Calculations on CaSc$_{2}$ZrO$_{6}$ (R3, No. 146) (at a pressure of 5 GPa) with r2SCAN+D3(BJ) yield a lowest ω$_{opt}$(Γ) (< 0 if imaginary) of 187.2 cm-1, a direction-averaged optical dielectric constant of 4.197, a directionally averaged long-wavelength refractive index of 2.049 and a birefringence (n$_{e}$ − n$_{o}$) of -0.073.